Simulation summary

compound & case & method & remark & free-electron density normalized to the dopant density (n/N_dop) \\
\hline
3C-SiC (F-43m) at a substitutional P doping level of 7.6×10²⁰/cm³ (1.56% of Si sites) & non-SOC calculation, ordered array of neutral impurities, host at its undoped r2SCAN lattice constants & TASK on r2SCAN geometries & not checked against measurements & 1 \\
Si:Te (Fd-3m, [Te] = 9.2×10²⁰ cm⁻³, 1.85% of Si sites) & non-SOC calculation, ordered array of neutral impurities, host at its undoped r2SCAN lattice constants & r2SCAN & not checked against measurements & 2 \\